Calculated properties

initially bare Mo(100), then modified (added Cl: 7.6 per nm²), recoil ejection of Cl from the surface, kick along the outward normal to the Cl atom, which has 2 Cl-Mo bonds to the surface and is outermost, 0.79 nm² cell at 0 K; DFT-r2SCAN; mean length of its Cl-Mo bonds to the surface before the kick: 2.46 angstrom; Bader charge on the kicked Cl atom before the kick: -0.53 e; pre-recoil average Bader net charge of the molybdenum atoms bonded to it: 0.39 e
a-InGaZnO4 (cooling rate 270 K/ps), O atom (bonded to 2 In and 1 Zn; 3.08 Å from the defect) at an O vacancy with one H 2.1 Å away (charge -1; as H on metal; the missing O was bonded to 1 Ga and 3 Zn; the metals nearest to the vacant site are Ga at 1.7 Å, Zn at 1.8 Å, Zn at 2.0 Å, Zn at 2.6 Å and Zn at 2.7 Å); HSE06 on r²SCAN geometries (remark: such values missed their lab check; a learned potential made the glass; it may ionize in a larger cell; metals trap two of the electrons, and in HSE06 such forms are almost never as stable as charge +1; includes a lasting rearrangement of the glass); ¹⁷O quadrupole coupling constant (C_Q): 4.96 MHz
amorphous SiBCN with 8 at.% H (Si28B24N54C8H10 model), one Xe atom, at rest in the lowest-energy site of one cell, centered 3 Å from the nearest atom of the pristine glass, shortest contact Xe–H 3.03 Å; r²SCAN+rVV10 (remark: the glass is a bond-switching model); Bader atomic charge Q(Xe): 0.02 e; greatest distance moved by any atom of the glass: 0.11 angstrom; glass deformation energy E_def: 0.03 eV
polar orthorhombic ZrO2 (space group 29) with cation-site Ca at 6.25% and compensating O vacancies on 3.12% of the O sublattice, polar-phase (001) in-plane lattice, ε∥ = 0%, this phase in its lowest-energy epitaxial orientation, single quasirandom Zr30Ca2O62 supercell; HSE06 on r²SCAN+rVV10 geometries (remark: not checked against measurements; the polar phase is strongly distorted; the best-oriented polar phase is strongly distorted); shift of the highest occupied level from its position in the polar Pca2_1 film, using anion alignment: 0.00 eV; ΔEC relative to the polar Pca21 film (aligned at the anions): 0.00 eV
hydroxylated anatase TiO2 (001) facet with 4.7 singly coordinated OH groups per nm², N atom (in C4H13N2OTi; bonded to 2 C and Ti; one of 2 alike) of the adsorbed product of the step O-Ti(NMe2)3* + OH → O-Ti(NMe2)2(OH)* + NMe2 (earlier: Ti(NMe2)4 binds at O-H and loses NMe2 as HNMe2), coverage 0.78 × 10¹⁴ cm⁻²; r²SCAN+rVV10 (remark: the real surface's full reconstruction is left out; the product may have lower forms); N-C bond distance: 1.45 angstrom; N-Ti bond distance: 1.90 angstrom; height along the surface normal, measured from the adsorbate-free slab's topmost heavy atom: 2.2 angstrom
single Ne atom on free-standing graphene, divacancy with 4 rim C → N substitutions; HSE06-D3(BJ) on r²SCAN+rVV10 geometries (remark: r2SCAN+rVV10 missed its lab check on the few such cases measured; partly strain, at r2SCAN+rVV10's lattice constant); energy of the penetration transition state with respect to the free gas: 3.35 eV; Ea for membrane permeation (from the physisorbed state): 3.38 eV
Ru(0001) (clean), band of the in-plane vibration of H bonded to three Ru (the higher in wavenumber of 2 such; one mode per cell) at the reacting site after the step N2H4 → NHNH2* + H* (N2H4 dissociates at a bond to H), lateral cell size 1.0 nm²; rev-vdW-DF2 (remark: not checked against measurements; the product may have lower forms); surface-normal component of the infrared intensity per cell: 0.0 km/mol
(101) surface of α-cristobalite SiO2 with a single-silanol density of 4.9 nm⁻², surface O atom (bonded to H and Si, and to Ga of the adsorbate; donating an H bond to O; 0.1 Å below the adsorbate-free surface's top heavy atom) beside the adsorbed product of the step O-Ga(NMe2)2* + H → O-Ga(NMe2)(NMeCH2)* + H2 (earlier: Ga(NMe2)3 monomer binds at O-H and loses NMe2 as HNMe2), coverage 0.61 × 10¹⁴ cm⁻²; r²SCAN ΔSCF on r²SCAN+rVV10 geometries (remark: its lab check passed, but had no case like this; the product may have lower forms); BE(O 1s) relative to E_vac of the surface prior to adsorption (single-line experimental calibration): 539.62 eV; O 1s relative binding energy (substrate line set to zero): 1.65 eV; initial-state component of the O 1s binding energy shift with respect to the substrate line: 1.67 eV; final-state component of the O 1s CLS (referenced to the substrate line): -0.02 eV
Ga3AlP4 (P-43m), interstitial Fe, an ordered alloy, in the growth that favours it most, with chemical potentials relative to the elements of -0.09 eV for Fe; r²SCAN with HSE06 band edges (remark: a lower state may be missing; the defect may not keep this charge in a larger cell; not checked against measurements); formation energy in the -2 charge state with the Fermi level at the valence band maximum: 7.92 eV
C1 Hf1 (Fm-3m), vacancy-assisted manganese migration, on the Hf sublattice, in a pair with one Hf vacancy; optB86b-vdW on r²SCAN geometries (remark: not checked against measurements); solute–vacancy binding energy (positive = attractive): 1.08 eV
a shorted capacitor of tetragonal (P4mm) PbTiO3 (001) on SrO-ended SrRuO3(001) and under Ir(001), 17 cation planes thick, ending in TiO2, cubic perovskite SrRuO3 and fcc Ir strained to fit the film, abrupt single-domain model, polarized away from the top interface, reached by spontaneous reversal from the opposite polarity, at the interface that the polarization points toward; r²SCAN+rVV10 (remark: not checked against measurements; the film reconstructed here); density of atomic contacts across the interface between film-side Ti and electrode-side O: 6.6 per nm²; closest Ti(film)···O(electrode) contact: 1.80 angstrom; average Ti(film)–O(electrode) contact distance: 1.80 angstrom; density of atomic contacts across the interface between film-side O and electrode-side Sr: 26.6 per nm²; closest O(film)···Sr(electrode) contact: 3.00 angstrom; average O(film)–Sr(electrode) contact distance: 3.00 angstrom
reactant adduct in the vapor-phase protolysis step Ti(NH2)F3 + NH3 → Ti(NH2)2F2 + HF, S = 0; ωB97X-D3(BJ); S − S(separated reactants) at 298 K and 1 bar: -151.4 J/(mol K); overall charge on the first reactant's atoms by Hirshfeld (stockholder) partitioning: -0.27 e
NH3-assisted hydrolysis of the Ge–Ge bond in the germanium cluster model Ge(OH)3-GeH3 in aqueous solution, 3 additional explicit H₂O, etchant at 1 mol L⁻¹, associative reaction path; PBE0-D3(BJ)/SMD//B3LYP-D4 (remark: this method missed its lab check); G(product complex) − G(separated reactants) at 25 °C: 37.2 kJ mol⁻¹
TiN(100) with O on N sites, 5.6 per nm², starting from the bare surface, recoil ejection of Ti from the surface, kick along the outward normal to Ti, 3 Ti-N and 2 Ti-O bonds to the surface, 0.27 Å below the highest atom, 0.71 nm² cell at 0 K; r²SCAN molecular dynamics (remark: not checked against measurements; the free atom's calculated spin isn't the real one's); estimated outward kinetic energy of the ejected Ti atom after a recoil of 7.839 eV: 0.34 eV; estimated outward kinetic energy of the ejected Ti atom after a recoil of 11.23 eV: 3.58 eV
Ta(110) with adsorbed SiF4 and no other surface species or termination layer, coverage 0.81 per nm², reacted: split into SiF3 (on Ta) and F (on Ta), 1 Si-F bond opened; vdW-DF2 (remark: the same calculation in r2SCAN+rVV10 missed its lab check; other products may be lower); energy of reactive adsorption from the gas phase, negative for exothermic adsorption: -1.47 eV
a-GaZnO (Ga:Zn = 5:1), O atom (bonded to 2 Ga and 1 Zn; 3.87 Å from the defect) at an O vacancy holding one H (charge -1; as H on metal; the missing O was bonded to 3 Ga; nearest metals Ga at 1.6 Å, Ga at 1.7 Å, Ga at 2.1 Å, Ga at 3.2 Å and Ga at 3.6 Å); DFT-r2SCAN (remark: such values missed their lab check; a learned potential made the glass; metals trap two of the electrons); ¹⁷O quadrupole coupling constant (C_Q): 4.42 MHz; quadrupolar asymmetry parameter ηQ: 0.89
amorphous In-Ga-Zn oxide (In:Ga:Zn = 3:2:1), O atom (bonded to 1 In and 2 Ga at 1.85 to 2.27 Å), defect-free, quenched sample 7; LAK on r²SCAN geometries (remark: such values missed their lab check; a learned potential made the glass); ¹⁷O quadrupole coupling constant (C_Q): 2.71 MHz
the reaction Mo(C6H6)2* → Mo(cyclo[CCHCHCHCHCH])(C6H6)* + H* on Mo/N-terminated β-Mo2N(001); r²SCAN+rVV10//rev-vdW-DF2 (remark: the same calculation in rev-vdW-DF2 missed its lab check; an adsorbed state has a lower form, perhaps behind a barrier); reaction barrier measured from the adsorbed reactant: 0.28 eV
a-GaZnO (Ga:Zn = 1:5), O atom (neighbours Ga at 1.89 Å (which has 4 O), Zn at 1.89 Å (3 O), Zn at 2.01 Å (4 O), Zn at 2.06 Å (4 O)), defect-free, melt-quenched sample 2, broadened by 1 eV, energy scale aligned to the experimental peak of ZnO; LAK with a full core hole on r²SCAN geometries (remark: not checked against measurements; a learned potential made the glass); O K-edge absorption cross section at the 1st of 3 peaks: 1.06 Mb; O K-edge absorption cross section at the 2nd of 3 peaks: 1.01 Mb; σ_abs at the 3rd of 3 O K-edge peaks: 0.59 Mb
monoclinic HfO2 (P2_1/c), titanium–nitrogen complex (Ti_Hf–N_i), spin magnetic moments of 0 and 1 μB in charge states -1 and -2, respectively, metastable in charge state -2; r²SCAN + one-dimensional multiphonon theory with HSE06 coupling (remark: one charge is never the lowest (negative U); one vibration describes it poorly; such values missed their lab check badly, and real capture can be far faster); electron capture cross section by direct multiphonon emission at room temperature for the defect in charge state -1: 1e-16 cm²
Hf in place of one Si atom 5.0 Å below the Ni/Si-terminated NiSi(010) surface, axes b < a < c; rev-vdW-DF2; Hf z-coordinate relative to the top atoms of the clean slab (positive towards vacuum): -4.83 angstrom; shift of Hf from its lattice site: 0.31 angstrom; Hf–Ni nearest-neighbour distance: 2.43 angstrom; Hf–Si nearest-neighbour distance: 2.81 angstrom; QTAIM charge of Hf: 1.47 e; largest shift in a host atom's position: 0.45 angstrom
O3 on fluorinated MgO(111) whose bridging F density is 13.1 nm⁻², molecular adsorption, coverage 1.09 nm⁻²; HSE06-D3//r²SCAN+rVV10 (remark: not checked against measurements); adsorption energy, defined as E(adsorbate/surface) − E(surface) − E(free adsorbate): -0.15 eV
Ti2AlC (P63/mmc), Hf migration by the vacancy mechanism, on Al's site, paired with a vacancy of Al; optB86b-vdW on r²SCAN geometries (remark: not checked against measurements); solute–vacancy binding energy (positive = attractive): 0.03 eV
gaseous SbMe2(NEt2), name: (diethylamido)dimethylantimony; G0W0@ωB97X-D3(BJ)//ωB97X-D3(BJ) (remark: not checked against measurements); vertical ionization energy from occupied level 2 (counted from the HOMO, degenerate levels as one): 8.7 eV; vertical ionization energy from occupied level 3 (counted from the HOMO, degenerate levels as one): 10.7 eV; vertical ionization energy from occupied level 4 (counted from the HOMO, degenerate levels as one): 11.0 eV; vertical ionization energy from occupied level 5 (counted from the HOMO, degenerate levels as one): 12.1 eV; vertical ionization energy from occupied level 6 (counted from the HOMO, degenerate levels as one): 12.7 eV; vertical ionization energy from occupied level 7 (counted from the HOMO, degenerate levels as one): 13.0 eV
amorphous InGaZnO_x (In/Ga/Zn molar ratio 4/1/1), O atom (bonded to 2 In and 1 Ga; 3.78 Å from the defect) at interstitial H (charge +1; as a hydroxyl; nearest metals In at 2.5 Å, In at 2.5 Å, In at 2.8 Å, In at 3.0 Å and In at 3.3 Å); HSE06 on r²SCAN geometries (remark: such values missed their lab check; a learned potential made the glass); ¹⁷O quadrupole coupling constant (C_Q): 4.93 MHz
the aqueous cleavage of the Si-N bond of Si(NH2)F2-N(SiH3)2 (a cluster model of silicon nitride) by HF with H3PO4, 3 further explicit waters, etchant at 1 mol/L, its parts already together, associative path; PBE0-D3(BJ)/SMD//B3LYP-D4 (remark: this method missed its lab check; in ωB97M-V/SMD it lies below a neighboring minimum, so is no barrier from that side); ΔG‡ of TS3 (step with 2 H transfers) with respect to the separated reactants at 25 °C: -43.7 kJ mol⁻¹
Ge(110) with a monolayer of H (one on each outermost Ge atom), etch step F2(g) → 2 F (together on the site's own Ge), with the surface's Ge-Ge and Ge-Ge parted, and Ge-Ge formed (the first reaction of F2 near the Ge-H end group's bond of (*Ge)(*GeH)2GeH), periodic slab with a lateral area of 1.36 nm²; HSE06-D3(BJ)//r²SCAN+rVV10 with a ωB97M-V cluster correction (remark: not checked against measurements); ΔE (separated reactants → product): -5.00 eV
gaseous RuH(PF3), name: hydrido(trifluorophosphine)ruthenium; binary-encounter-Bethe (BEB) theory on Hartree-Fock orbitals with an ωB97M-V threshold (remark: not checked against measurements); electron-impact ionization rate constant (Maxwellian EEDF, Te = 2 eV): 3.7e-16 m³/s; electron-impact ionization rate constant (Maxwellian EEDF, Te = 3 eV): 2.6e-15 m³/s; electron-impact ionization rate constant (Maxwellian EEDF, Te = 5 eV): 1.5e-14 m³/s
homogeneous gas-phase protolytic reaction between WCl6 and HBr producing WBrCl5 and HCl; r²SCAN-D4//ωB97X-D3(BJ) (remark: the same calculation in ωB97M-V missed its lab check on transition metals' reaction enthalpies); reaction enthalpy ΔHr (298 K): 1.9 kJ mol⁻¹
3C-SiC(001)-2×1:H, reaction SiH3(g) + H* → SiH4(g) (abstraction by a radical) at a surface Si atom, 1.52 nm² slab cell; ωB97M-V//r²SCAN+rVV10 (remark: not checked against measurements); adsorption energy before reaction (negative if bound): -0.28 eV; ΔE_rxn from the separated reactants to the separated products: -0.23 eV; reaction energy from separated reactants to adsorbed products, before desorption: -0.38 eV; desorption energy of the gas-phase product: 0.16 eV
Co1 Fe1 (Pm-3m), under (112)[-1-11] shear, all other stress components relaxed; DFT-PBEsol; true (Cauchy) shear stress when sheared by 19.2%: 6.47 GPa; true (Cauchy) shear stress when sheared by 21%: 6.11 GPa
hexagonal La2O3 (P-3m1), Zr on La's site next to interstitial H, charge +1, spin 1/2, about C1 symmetry, nucleus: O with 1 Zr at 2.17 Å and 3 La at 2.48 to 2.57 Å, 2.52 Å from the atom with the most spin; DD-PBE0 on HSE06 geometries (remark: this charge is never the stable one); isotropic hyperfine interaction with the oxygen-17 nucleus: -10.4 MHz; A_dip(¹⁷O) (A∥ = A_iso + 2A_dip): -4.51 MHz; e²qQ/h for ¹⁷O: -0.84 MHz; net unpaired spin inside the atomic Voronoi polyhedron: 0.034 electrons